At the r²SCAN+rVV10 level, Fm-3m GeTe(100) on F-43m AlP(110) shows a work of separation of 0.710 J/m^2, a shortest distance across the interface of 2.43 Å and a potential step due to the interface dipole of -0.411 eV.
At the r²SCAN+rVV10 level, the hexagonal Ru(0001)/rhombohedral Sr2NI(0001) interface (remark: this method failed a lab check: work of separation) shows a work of separation of 0.591 J/m^2.
According to r²SCAN+rVV10, the orthorhombic BiTi8O7(010)/loellingite FeAs2(010) interface (remark: this method failed a lab check: work of separation) has a work of separation of 1.48 J/m^2.
At the r²SCAN+rVV10 level, the orthorhombic Ca3SiO(110)/trigonal ZrSe2(0001) interface shows a work of separation of 1.12 J/m^2, a shortest distance across the interface of 2.41 Å and a potential step due to the interface dipole of -2.53 eV.
At the r²SCAN+rVV10 level, the monoclinic HfTe3(001)/TiSi2(111) (Fddd) interface shows a work of separation of 0.678 J/m^2, a shortest distance across the interface of 2.75 Å and a junction contact potential of 0.193 eV.
At the r²SCAN+rVV10 level, Fm-3m CoSi2(111) on R-3c NaNO3(0001) (remark: this method failed a lab check: work of separation) shows a work of separation of 1.01 J/m^2.
According to r²SCAN+rVV10, the α-Bi2Ti4O11(100)/cubic GaP(100) interface has a work of separation of 0.407 J/m^2, a shortest distance across the interface of 1.92 Å and a potential step due to the interface dipole of -0.953 eV.
At the r²SCAN+rVV10 level, Pt(001) on top of wurtzite-type ZnO(10−10) (remark: this method failed a lab check: a work of adhesion's change between two substrates) shows a work of separation of 2.04 J/m^2, a Wad (capped at 2γ_metal) of 2.04 J/m^2 and a contact angle of 101 °.
At the r²SCAN+rVV10 level, the CsCl-type PrCd(100)/rhombohedral Ba3Nb2O8(01-12) interface (remark: this method failed a lab check: work of separation) shows a work of separation of 0.987 J/m^2.
At the r²SCAN+rVV10 level, the monoclinic Nb2O5(100)/trigonal SrSb2O6(10-11) interface shows a work of separation of 1.22 J/m^2, a shortest distance across the interface of 1.98 Å and a potential step due to the interface dipole of 0.573 eV.
At the r²SCAN+rVV10 level, the monoclinic NdCuS2(001)/cubic CdTe(110) interface shows a work of separation of 0.556 J/m^2, a shortest distance across the interface of 2.56 Å and a potential step due to the interface dipole of 0.236 eV.
According to r²SCAN+rVV10, R-3c FeBO3(10-14) on Pnma GeS(100) has a work of separation of 0.422 J/m^2, a shortest distance across the interface of 2.69 Å and a potential step due to the interface dipole of 0.857 eV.